Compound; Space group; Case; Theory; Result
tetragonal Al2MgS4; I-4; gap: HSE06, wavelength: 589, thickness: 500; r2SCAN with independent particles and HSE06's gap, at long wavelengths; "long-wavelength refractive index (IPA) 2.07; static birefringence Δn (IPA) 0.006"
rhombohedral Hf2GaN3; R-3m; -; r²SCAN; magnetization M 0.00 μB/atom